Experimentally, TiNiSn (F-43m) has an electron mass of 1.9 m_e (half-Heusler, polycrystal, 1.3e+19 carriers per cm³, 298 K, density-of-states, derived from Seebeck coefficient and carrier density, minor Ti6Sn5 and Sn phases, Seebeck and Hall). According to WC, half-Heusler TiNiSn (F-43m) has an electron band mass of 0.76 m0. According to SCAN, ScAlGaN3 (P3m1) has an electron band mass of 0.50 m0. As measured, unstrained AlAs (F-43m) has an electron mass of 0.71 m_e (low temperature). According to MS2, AlAs (biaxial ε∥ = -2%, (111) plane) has an electron band mass of 0.32 m0. At the DFT (LDA) level, Ga2AlP2Sb (I-4m2) (on the lattice of Ga2AlP2As) shows an electron band mass of 0.16 m0. According to mBJ, NaInO₂ (R3̄m) has an electron band mass of 0.43 m0. According to PW91, wurtzite MgTe (P6₃mc) has an electron band mass of 0.17 m0. According to DFT (LDA), In₃BP₄ (P4̄3m) has an electron band mass of 0.28 m0. According to DFT-PBEsol, CdZn₃O₄ (Cm) (remark: doubtful: the gap is so narrow that the bands may be inverted) has an electron band mass of 0.07 m0.